Simulation summary

## α-cristobalite SiO2(101) with 4.9 single silanols per nm², C atom (in C3H10HfNO2; bonded to 2 H, N and C) of the adsorbed product of the step O-Hf(NEtMe)2(OH)* + H2O → O-Hf(NEtMe)(OH)2* + HNEtMe (earlier: Hf(NEtMe)4 binds at O-H and loses NEtMe as HNEtMe, then H2O replaces the grafted group's NEtMe with OH, releasing HNEtMe), coverage 0.61 per nm²
PBEsol ΔSCF on r2SCAN+rVV10 geometries results
remark: not checked against measurements; the product may have lower forms
XPS chemical shift of C 1s vs. C bonded to 2 H, N and C in Hf(NEtMe)4(g): 0.39 eV

## amorphous InGaZnO4 with 6.9 OH groups/nm², C atom (in C10H14InO4; bonded to H and 2 C; one of 2 alike) of the adsorbed product of the step O-H* + In(acac)3 → O-In(acac)2* + Hacac, adsorbed at an areal density of 0.86/nm²
HSE06 ΔSCF on r2SCAN+rVV10 geometries results
remark: not checked against measurements; one small patch, and a learned potential made the glass; the surface is metastable, as it has a lower form; the product may have lower forms
core-level C 1s binding-energy shift (relative to C bonded to H and 2 C in gaseous In(acac)3): -0.54 eV

## clean β-Si3N4(0001) surface, C atom (in C4H11NSi; bonded to 3 H and N; C-N 1.51 Å) of reacted SiMe3(NMe2) (split into C4H11NSi (on N and Si), H (on N) and CH3 (on Si)), adsorbed at an areal density of 0.67/nm²
PBEsol ΔSCF on r2SCAN+rVV10 geometries results
remark: not checked against measurements; the surface is metastable, as it has a lower form; other products may be lower
C 1s core-electron binding energy (CEBE) relative to that of C with 3 H and one N as bonded neighbours in the free Me3SiNMe2 molecule: 0.61 eV

## Ru(0001), with a quarter layer of O in hcp hollows (2×2), C atom (bonded to 2 N, and to O of the surface) of intact adsorbed 1,3-dimethylimidazol-2-ylidene, coverage 0.99 per nm²
PBEsol ΔSCF on r2SCAN+rVV10 geometries results
remark: not checked against measurements; a bond of the surface opens
core-level C 1s binding-energy shift (relative to C bonded to 2 N in gaseous IMe, after adding the adsorbate-free surface's work function): 2.92 eV